formula  symmetry  case  functional  remark  result
the transition state of the gas-phase ligand exchange Si(OCH3)4 + SiH3N(CH3)2 → Si(N(CH3)2)(OCH3)3 + SiH3OCH3  -  singlet path, step 2 of 2  ωB97X-D3(BJ)  -  Si-O distance (bond that the reaction forms) 1.83 Å; Si-O Mayer bond order (bond that the reaction forms) 0.62
(101) surface of α-cristobalite SiO$_{2}$ with a single-silanol density of 4.9 nm⁻²  -  C atom (in a molecule with no bond to the surface; bonded to 3 H and C; one of 3 alike) of intact adsorbed tBuCOOH, θ = 0.61 nm⁻²  PBEsol ΔSCF on r2SCAN+rVV10 geometries  not checked against measurements  core-level C 1s binding-energy shift (relative to C bonded to 3 H and C in gaseous tBuCOOH, a mean over 3 such atoms) -0.07 eV
interstitial H in amorphous InGaZnO4 of low density (5.53 g/cm³)  -  mean over 4 sites with 2 In + 1 Zn around the hydroxyl's O, Fermi level at the conduction band minimum, against ½H2  HSE06 hybrid DFT  a learned potential made the glass; not checked against measurements  formation energy (charge +1) -0.60 eV
BN  F$\bar{4}$3m, #216  struck B lattice atom, one 117 eV recoil event along [-1 1 0.2] in a 184-atom cell at 0 K, 4-fold coordinated by N, launched 43° from the vector to a bonded neighbour, initial line of flight passing 0.3 Å from the B atom 2.5 Å ahead  RPBE on r2SCAN geometries  not checked against measurements  potential energy over the perfect crystal's (at the trajectory's highest frame) 83.82 eV